Formula; Case; Theory; Remark; Result
rutile O2Sn; Cd_Sn center, most stable configuration of each charge state; HSE06; "the supercell may bias an open shell's anisotropy; not checked against measurements"; "transition level above the valence band top at a hydrostatic volume change of -1.5% (0/-1) 0.994 eV; transition level above the valence band top at a hydrostatic volume change of +1.5% (0/-1) 0.864 eV; transition level above the valence band top at -2% biaxial strain in the (001) plane (0/-1) 0.992 eV; transition level above the valence band top at +2% biaxial strain in the (001) plane (0/-1) 0.725 eV; transition level above the valence band top at -1% strain under uniaxial stress along [100] (0/-1) 0.954 eV; transition level above the valence band top at +1% strain under uniaxial stress along [100] (0/-1) 0.921 eV"
diamond-cubic Ge; Bi_Ge-Bi_Ge complex, most stable configuration of each charge state; HSE06; the pair may not be bound; "transition level above the valence band top at a hydrostatic volume change of -1.5% (+2/0) 0.419 eV; transition level above the valence band top at a hydrostatic volume change of +1.5% (+2/0) 0.442 eV; transition level above the valence band top at -2% biaxial strain in the (001) plane in the most favourable orientation (+2/0) 0.302 eV; transition level above the valence band top at +2% biaxial strain in the (001) plane in the most favourable orientation (+2/0) 0.265 eV; transition level above the valence band top at -1% strain under uniaxial stress along [110] in the most favourable orientation (+2/0) 0.355 eV; transition level above the valence band top at +1% strain under uniaxial stress along [110] in the most favourable orientation (+2/0) 0.389 eV"